formula; symmetry; theory; mean interband ε2 from 800 to 2500 nm
Sr2Zn2SnSi; P-6m2; r2SCAN; 10
CaPd9Sn2; #123; r2SCAN; 44
La2YIr9; R-3m; r2SCAN; 55
Sc8P3Te4S; #166; r2SCAN; 8.3
Hf3AlCN; #164; r2SCAN; 29
Ti8C4ON3; R-3m; r2SCAN; 16
CaRhAl4Si2; P4/mmm; r2SCAN; 24
Ba2Ag3InSn4; #115; r2SCAN; 19
YZr2As3; #71; r2SCAN; 14
TaNbCS2; #156; r2SCAN+rVV10; 15
BaAg7Zn5; #44; r2SCAN; 52
Co2PdPtSi2; #99; r2SCAN; 16
Y2NbRu5B2; P4/mbm; r2SCAN; 34
Ca2AgZn4Si3; #115; r2SCAN; 16
Sr3In4Al2; #12; r2SCAN; 25
ScNi2Ge; Cmcm; r2SCAN; 31
Sr2Rh2Br; P63/mmc; r2SCAN+rVV10; 9.4
Y3Sc4Rh4; #71; r2SCAN; 35
Ce3Ga4Cl; #140; r2SCAN; 27
Ba2Ag4GeSb3; #115; r2SCAN+rVV10; 21
SrRh2Cu; R3m; r2SCAN; 25
Pd4AgP; C2/c; r2SCAN; 34
Zr3AlN; #63; r2SCAN; 21
Y3CuS2; #71; r2SCAN; 17